Simulation summary

[ωB97X-D3(BJ)] gaseous RuH(PF3)4: μ = 0.43 D
[ωB97X-D3(BJ)] gaseous Zr(NH2)2F2: μ = 2.76 D
[ωB97M-V without VV10//ωB97X-D3(BJ)] gaseous Mn(NH2)(CO)3, name: amidotricarbonylmanganese: dipole moment μ = 2.05 D
[ωB97M-V without VV10//ωB97X-D3(BJ)] gaseous Ge(OH)(iPr-amd), name: (N,N'-diisopropylacetamidinato)(hydroxo)germanium: dipole moment μ = 4.92 D
[ωB97X-D3(BJ)] gaseous triplet CuH(hfac)Cl, hfac: hexafluoroacetylacetonate (remark: a species has a lower, rearranged form; a species is a high-lying triplet, not what would really form): μ = 2.85 D
[ωB97X-D3(BJ)] gaseous TaCl3F2: μ = 0.01 D
[ωB97X-D3(BJ)] gaseous Sn(CH3)(NH2)3: μ = 1.35 D
[ωB97X-D3(BJ)] gaseous Al((CH3)3CNH)(CH3)Cl: μ = 2.73 D
[ωB97X-D3(BJ)] gaseous RhH(SiCl3)(acac), acac: acetylacetonate: μ = 3.23 D
[ωB97X-D3(BJ)] gaseous Mg(SiH3)Cp: μ = 2.15 D
[rev-vdW-DF2] gaseous Os(C5Me5)(C10H11) (C10H11 has SMILES [CH2-]C(C)=Cc1ccccc1), from the crystal, s.g. P21/c, 4 f.u./primitive cell, hypothetical packing copied from the Ru compound: μ = 2.11 D, average osmium–carbon bond length = 2.215 angstrom
[rev-vdW-DF2] gaseous Fe(C11H23ClGeN2)(CO)4 (C11H23ClGeN2 has SMILES CC(C)[N]1C(C(C)(C)C)=[N+](C(C)C)[Ge-]1[Cl]), from the crystal with space group Pbca, 8 formula units per primitive cell: μ = 9.16 D, average iron–carbon bond length = 1.774 angstrom, average iron–germanium bond length = 2.284 angstrom
[ωB97X-D3(BJ)] gaseous Ta(CH3O)3F2: μ = 2.66 D
[rev-vdW-DF2] gaseous Al2(tBu)4(CH5N2)2 (CH5N2 has SMILES CN[NH-]), from the crystal, s.g. P21/c, 4 f.u./primitive cell, hypothetical packing copied from the Ga compound: μ = 0.00 D, average aluminum–carbon bond length = 2.026 angstrom, average aluminum–nitrogen bond length = 1.999 angstrom
[ωB97X-D3(BJ)] gaseous triplet NiH(CH3O)Cl2 (remark: a species has a lower, rearranged form; a species is a high-lying triplet, not what would really form): μ = 3.45 D
[ωB97X-D3(BJ)] gaseous Ta(NH2)I4: μ = 1.86 D